Calculated properties

We ran r2SCAN+rVV10 on ThTl₂Te₃ (001) in No. 12 and found that its E_surf is 0.30 J m-2.
We ran r2SCAN on Ag₅Hg₂In₅S₁₂O₄₈ (011) in No. 3 (remark: perhaps lowered by a distortion) and found that its E_surf is 0.46 J m-2.
We ran r2SCAN+rVV10 on the (100) surface of Sr4Sb2Te in I-42d and found that its E_surf is 0.66 J m-2.
When WNaO₃ (110) in No. 204 is calculated with r2SCAN, the E_surf is 1.52 J m-2.
We ran r2SCAN+U+rVV10 on Fe₅Na₄O₁₀ (001) in No. 2 and found that its E_surf is 0.78 J m-2.
We ran r2SCAN on Al₇NiAg₇SiTe₁₆ (001) in No. 3 (nonmagnetic calculation) and found that its E_surf is 0.30 J m-2.
We ran r2SCAN+rVV10 on Y₆Cs₃Sb₂AsTe₆ (0001) in No. 162 (remark: may be polar) and found that its E_surf is 0.86 J m-2.
When AcYO₃ (001) in No. 62 is calculated with r2SCAN, the E_surf is 1.12 J m-2.